DFT results

| crystal | symmetry | functional | result |
|---|---|---|---|
| YSiBO5 | P31 | DFT-r2SCAN | elastic constant C11 280 GPa; elastic constant C12 107 GPa; elastic constant C13 116 GPa; elastic constant C33 296 GPa; elastic constant C44 82.9 GPa; elastic constant C14 -1.4 GPa |
| Bi2O6PdZn | R3 | DFT-r2SCAN | elastic constant C11 206 GPa; elastic constant C12 135 GPa; elastic constant C13 69.3 GPa; elastic constant C33 137 GPa; elastic constant C44 39.5 GPa; elastic constant C14 14.2 GPa |
| Al2As3In | Cc | r2SCAN+rVV10 and r2SCAN | elastic constant C11 131 GPa; elastic constant C12 46.2 GPa; elastic constant C13 37.6 GPa; elastic constant C22 131 GPa; elastic constant C23 37.6 GPa; elastic constant C33 139 GPa |
| AlCrLa3S7 | P2_1 | r2SCAN and PBEsol+U | elastic constant C44 33.9 GPa; elastic constant C55 36.1 GPa; elastic constant C66 31.1 GPa; elastic constant C15 0.8 GPa; elastic constant C25 -0.1 GPa; elastic constant C35 -0.5 GPa |
| BeF4KLi | P6_3 | DFT-r2SCAN | elastic constant C11 56.9 GPa; elastic constant C12 28.8 GPa; elastic constant C13 23.0 GPa; elastic constant C33 82.2 GPa; elastic constant C44 20.2 GPa |
| BiO4Ta | Pnc2 | DFT-r2SCAN | elastic constant C44 28.6 GPa; elastic constant C55 15.8 GPa; elastic constant C66 82.5 GPa |
| BaCuF4 | Cmc21 | r2SCAN and HSE06 | elastic constant C11 103 GPa; elastic constant C12 31.6 GPa; elastic constant C13 53.6 GPa; elastic constant C22 98.7 GPa; elastic constant C23 37.2 GPa; elastic constant C33 112 GPa |
| CuPt-ordered InGaP2 | R3m | DFT-r2SCAN | elastic constant C11 137 GPa; elastic constant C12 45.4 GPa; elastic constant C13 39.6 GPa; elastic constant C33 157 GPa; elastic constant C44 38.0 GPa; elastic constant C14 -12.1 GPa |
| FeO3Ti | Cc | r2SCAN+U and HSE06 | elastic constant C46 8.2 GPa |
| ScTaSi2O8 | I-4m2 | DFT-r2SCAN | elastic constant C11 441 GPa; elastic constant C12 78.7 GPa; elastic constant C13 158 GPa; elastic constant C33 511 GPa; elastic constant C44 116 GPa; elastic constant C66 60.3 GPa |
| Ca8PtN4 | F-43m | DFT-r2SCAN | elastic constant C11 61.6 GPa; elastic constant C12 49.0 GPa; elastic constant C44 17.4 GPa |
| LuY3O6 | C2 | DFT-r2SCAN | elastic constant C44 76.7 GPa; elastic constant C55 57.0 GPa; elastic constant C66 76.6 GPa; elastic constant C15 0.2 GPa; elastic constant C25 0.0 GPa; elastic constant C35 0.2 GPa |